Formula, Space group, Case, Method, Result
Cd3Zn5Hg2S2Te8, P1, -, PET-OMat-S+D3(BJ) (machine-learned potential), formation energy -0.38 eV per atom
SnIn2Ag8, P-1, -, HSE06, density of states within about 0.4 eV of the Fermi level 0.237 states/eV per atom
Pt5Pd3, P4/mmm, "(110) surface, 3.9 Å film", PBEsol, computed band gap 0.00 eV
Nb4AlGeC2, P-6m2, "neutral Nb vacancy (site 2 of 2), 32-atom cell", BEEF-vdW, density of states within about 0.4 eV of the Fermi level 0.476 states/eV per atom